NbSBr (space group F-43m) / DFT (r2SCAN) / field gradient Vzz (Nb) 6.09 ×10²¹ V/m² / field gradient's asymmetry (Nb) 0.00 / quadrupole coupling size (Nb) 47.2 MHz / highest NQR line (Nb) 7.86 MHz / field gradient Vzz (S) -1.71 ×10²¹ V/m² / field gradient's asymmetry (S) 0.00
La2YAuTe5 (space group Cmc21) / r2SCAN+rVV10 / mean Bader charge (La) 1.72 e / mean Bader charge (Y) 1.81 e / mean Bader charge (Au) -0.47 e / mean Bader charge (Te) -0.96 e